Compound; Space group; Theory; Result
lithium praseodymium antimonide Li3PrSb2; #164; r2SCAN; "elastic constant (C11) 97.8 GPa; elastic constant (C12) 17.2 GPa; elastic constant (C13) 19.6 GPa; elastic constant (C33) 92.0 GPa; elastic constant (C44) 35.2 GPa; elastic constant (C14) -17.1 GPa"
MnB2O4; #15; r²SCAN+U; distance to the next valence band of its spin 0.00 eV
Mn2V3Sb(PO4)6; P1; r²SCAN+U; magnetisation 0.052 T
sodium lithium molybdenum oxide Na2Li2MoO4; #2; r²SCAN+U; formation energy -2.00 eV/atom